Computed values

compound & symmetry & functional & result \\
\hline
Pd₃AgAu₃ intermetallic & P6₃/m & r2SCAN & Pd 4d projected DOS at the Fermi level (states/eV per Pd atom) 0.42; Ag 4d projected DOS at the Fermi level (states/eV per Ag atom) 0.060; Au 5d projected DOS at the Fermi level (states/eV per Au atom) 0.10 \\
TlCuSbTe3 & P21/m & r2SCAN+rVV10 & Te 5p projected DOS at the Fermi level (states/eV per Te atom) 0.50 \\
copper rhodium selenide CuRh₂Se₄ & C2/m & r2SCAN & Cu 3d projected DOS at the Fermi level (states/eV per Cu atom) 0.37; Rh 4d projected DOS at the Fermi level (states/eV per Rh atom) 0.45; Se 4p projected DOS at the Fermi level (states/eV per Se atom) 0.52 \\
MgZr₂Zn intermetallic & P4mm & r2SCAN & Zr 4d projected DOS at the Fermi level (states/eV per Zr atom) 1.11; Zn 3d projected DOS at the Fermi level (states/eV per Zn atom) 0.010 \\
Ti6GaGe & P-6m2 & r2SCAN & Ti 3d projected DOS at the Fermi level (states/eV per Ti atom) 0.64; Ga 4s projected DOS at the Fermi level (states/eV per Ga atom) 0.006; Ga 4p projected DOS at the Fermi level (states/eV per Ga atom) 0.22; Ge 4s projected DOS at the Fermi level (states/eV per Ge atom) 0.007; Ge 4p projected DOS at the Fermi level (states/eV per Ge atom) 0.17 \\
LaCo₂Zn intermetallic & R-3m & r2SCAN & La 5d projected DOS at the Fermi level (states/eV per La atom) 0.80; La 4f projected DOS at the Fermi level (states/eV per La atom) 0.083; Co 3d projected DOS at the Fermi level (states/eV per Co atom) 0.45; Zn 3d projected DOS at the Fermi level (states/eV per Zn atom) 0.014 \\
barium gallium germanide BaGaGe & P-6m2 & r2SCAN & Ba 5d projected DOS at the Fermi level (states/eV per Ba atom) 0.65; Ga 4s projected DOS at the Fermi level (states/eV per Ga atom) 0.042; Ga 4p projected DOS at the Fermi level (states/eV per Ga atom) 0.30; Ge 4s projected DOS at the Fermi level (states/eV per Ge atom) 0.033; Ge 4p projected DOS at the Fermi level (states/eV per Ge atom) 0.19 \\
Sc₄Ge₂N & I4/mmm & r2SCAN & Sc 3d projected DOS at the Fermi level (states/eV per Sc atom) 1.08; Ge 4s projected DOS at the Fermi level (states/eV per Ge atom) 0.008; Ge 4p projected DOS at the Fermi level (states/eV per Ge atom) 0.12; N 2p projected DOS at the Fermi level (states/eV per N atom) 0.053 \\
Au2Zn4Sn & P42/mnm & r2SCAN & Au 5d projected DOS at the Fermi level (states/eV per Au atom) 0.064; Zn 3d projected DOS at the Fermi level (states/eV per Zn atom) 0.006; Sn 5s projected DOS at the Fermi level (states/eV per Sn atom) 0.054; Sn 5p projected DOS at the Fermi level (states/eV per Sn atom) 0.61 \\
Nd₄MgRu intermetallic & F-43m & r2SCAN & Nd 5d projected DOS at the Fermi level (states/eV per Nd atom) 1.03; Ru 4d projected DOS at the Fermi level (states/eV per Ru atom) 0.41 \\
Ti4GeSbN2 & P-6m2 & r2SCAN & Ti 3d projected DOS at the Fermi level (states/eV per Ti atom) 1.31; Ge 4s projected DOS at the Fermi level (states/eV per Ge atom) 0.023; Ge 4p projected DOS at the Fermi level (states/eV per Ge atom) 0.29; Sb 5s projected DOS at the Fermi level (states/eV per Sb atom) 0.020; Sb 5p projected DOS at the Fermi level (states/eV per Sb atom) 0.54; N 2p projected DOS at the Fermi level (states/eV per N atom) 0.072 \\
Hf4PS5 & C2/m & r2SCAN & Hf 5d projected DOS at the Fermi level (states/eV per Hf atom) 0.59; P 3p projected DOS at the Fermi level (states/eV per P atom) 0.043; S 3p projected DOS at the Fermi level (states/eV per S atom) 0.12 \\
LiGdAu₂ intermetallic & P6₃/mmc & r2SCAN & Gd 5d projected DOS at the Fermi level (states/eV per Gd atom) 1.00; Gd 4f projected DOS at the Fermi level (states/eV per Gd atom) 0.057; Au 5d projected DOS at the Fermi level (states/eV per Au atom) 0.052 \\
WCoIr2 & Amm2 & r2SCAN & W 5d projected DOS at the Fermi level (states/eV per W atom) 0.36; Co 3d projected DOS at the Fermi level (states/eV per Co atom) 0.52; Ir 5d projected DOS at the Fermi level (states/eV per Ir atom) 0.44 \\
titanium tantalum boride TiTa₂B₂ & P4/mbm & r2SCAN & Ti 3d projected DOS at the Fermi level (states/eV per Ti atom) 1.08; Ta 5d projected DOS at the Fermi level (states/eV per Ta atom) 0.66; B 2p projected DOS at the Fermi level (states/eV per B atom) 0.12 \\
ScPt9Sb2 & P4/mmm & r2SCAN & Sc 3d projected DOS at the Fermi level (states/eV per Sc atom) 0.16; Pt 5d projected DOS at the Fermi level (states/eV per Pt atom) 0.37; Sb 5s projected DOS at the Fermi level (states/eV per Sb atom) 0.067; Sb 5p projected DOS at the Fermi level (states/eV per Sb atom) 0.53 \\
Ru₄RhAl₅ intermetallic & P4/mmm & r2SCAN & Ru 4d projected DOS at the Fermi level (states/eV per Ru atom) 1.27; Rh 4d projected DOS at the Fermi level (states/eV per Rh atom) 0.33; Al 3p projected DOS at the Fermi level (states/eV per Al atom) 0.15 \\
NbCoNi6 & C2/m & r2SCAN & Nb 4d projected DOS at the Fermi level (states/eV per Nb atom) 0.57; Co 3d projected DOS at the Fermi level (states/eV per Co atom) 0.88; Ni 3d projected DOS at the Fermi level (states/eV per Ni atom) 0.71 \\
Ca₃MgZn intermetallic & Cmcm & r2SCAN & Ca 3d projected DOS at the Fermi level (states/eV per Ca atom) 0.80; Zn 3d projected DOS at the Fermi level (states/eV per Zn atom) 0.004 \\
Nb5Cu4Ge4 & I4/m & r2SCAN & Nb 4d projected DOS at the Fermi level (states/eV per Nb atom) 0.54; Cu 3d projected DOS at the Fermi level (states/eV per Cu atom) 0.079; Ge 4s projected DOS at the Fermi level (states/eV per Ge atom) 0.010; Ge 4p projected DOS at the Fermi level (states/eV per Ge atom) 0.10 \\
La₂Pt₄AgAl₃ intermetallic & P-4m2 & r2SCAN & La 5d projected DOS at the Fermi level (states/eV per La atom) 0.64; La 4f projected DOS at the Fermi level (states/eV per La atom) 0.088; Pt 5d projected DOS at the Fermi level (states/eV per Pt atom) 0.38; Ag 4d projected DOS at the Fermi level (states/eV per Ag atom) 0.052; Al 3p projected DOS at the Fermi level (states/eV per Al atom) 0.48 \\
La2Fe14B & P42/mnm & r2SCAN & La 5d projected DOS at the Fermi level (states/eV per La atom) 0.34; La 4f projected DOS at the Fermi level (states/eV per La atom) 0.062; Fe 3d projected DOS at the Fermi level (states/eV per Fe atom) 0.33; B 2p projected DOS at the Fermi level (states/eV per B atom) 0.31 \\
TiRu4Ga3 & I4/mmm & r2SCAN & Ti 3d projected DOS at the Fermi level (states/eV per Ti atom) 0.23; Ru 4d projected DOS at the Fermi level (states/eV per Ru atom) 1.34; Ga 4s projected DOS at the Fermi level (states/eV per Ga atom) 0.031; Ga 4p projected DOS at the Fermi level (states/eV per Ga atom) 0.15 \\
zirconium tin boride Zr₃SnB & Cmcm & r2SCAN & Zr 4d projected DOS at the Fermi level (states/eV per Zr atom) 0.73; Sn 5s projected DOS at the Fermi level (states/eV per Sn atom) 0.011; Sn 5p projected DOS at the Fermi level (states/eV per Sn atom) 0.16; B 2p projected DOS at the Fermi level (states/eV per B atom) 0.13 \\
Pt₂VAl intermetallic & P4/mmm & r2SCAN & Pt 5d projected DOS at the Fermi level (states/eV per Pt atom) 0.23; V 3d projected DOS at the Fermi level (states/eV per V atom) 0.61; Al 3p projected DOS at the Fermi level (states/eV per Al atom) 0.11 \\
LuRu₂ intermetallic & P6₃/mmc & r2SCAN & Lu 5d projected DOS at the Fermi level (states/eV per Lu atom) 0.34; Lu 4f projected DOS at the Fermi level (states/eV per Lu atom) 0.007; Ru 4d projected DOS at the Fermi level (states/eV per Ru atom) 1.23 \\
Ti6IrGa3 & P21/m & r2SCAN & Ti 3d projected DOS at the Fermi level (states/eV per Ti atom) 0.72; Ir 5d projected DOS at the Fermi level (states/eV per Ir atom) 0.25; Ga 4s projected DOS at the Fermi level (states/eV per Ga atom) 0.014; Ga 4p projected DOS at the Fermi level (states/eV per Ga atom) 0.13 \\
Mg₈Pt₂Zn intermetallic & Immm & r2SCAN & Pt 5d projected DOS at the Fermi level (states/eV per Pt atom) 0.12; Zn 3d projected DOS at the Fermi level (states/eV per Zn atom) 0.005 \\
Y₄GeBiTe₂ & P2/m & r2SCAN+rVV10 & Te 5p projected DOS at the Fermi level (states/eV per Te atom) 0.055 \\
calcium cobalt rhodium nitride Ca₂CoRhN₂ & Pmmm & r2SCAN & Ca 3d projected DOS at the Fermi level (states/eV per Ca atom) 0.11; Co 3d projected DOS at the Fermi level (states/eV per Co atom) 0.65; Rh 4d projected DOS at the Fermi level (states/eV per Rh atom) 0.62; N 2p projected DOS at the Fermi level (states/eV per N atom) 0.14 \\
Pd₇Al₂Sn intermetallic & I4/mmm & r2SCAN & Pd 4d projected DOS at the Fermi level (states/eV per Pd atom) 0.15; Al 3p projected DOS at the Fermi level (states/eV per Al atom) 0.25; Sn 5s projected DOS at the Fermi level (states/eV per Sn atom) 0.064; Sn 5p projected DOS at the Fermi level (states/eV per Sn atom) 0.39 \\
TaNbGaC & P-3m1 & r2SCAN & Ta 5d projected DOS at the Fermi level (states/eV per Ta atom) 0.66; Nb 4d projected DOS at the Fermi level (states/eV per Nb atom) 0.67; Ga 4s projected DOS at the Fermi level (states/eV per Ga atom) 0.004; Ga 4p projected DOS at the Fermi level (states/eV per Ga atom) 0.13; C 2p projected DOS at the Fermi level (states/eV per C atom) 0.062 \\